Crystal & Space group & Theory & Stiffness matrix element C44 [GPa] & Highest Γ-point phonon frequency of the simulation cell [cm-1] & Energy relative to the composition-weighted average of HgCoS$_{2}$ and CuCoS$_{2}$ in their R$\bar{3}$m forms [meV per atom] & Poisson's ratio from the Hill-averaged bulk and shear moduli & Speed of sound (longitudinal, polycrystalline) [km/s] & S-wave velocity of the polycrystalline material [km/s] \\
\hline
Co$_{4}$Cu$_{3}$HgS$_{8}$ & R$\bar{3}$m & PET-OMat-S (machine-learned potential) & 12.59 & 420.5 & 8.680 & 0.352 & 4.923 & 2.351 \\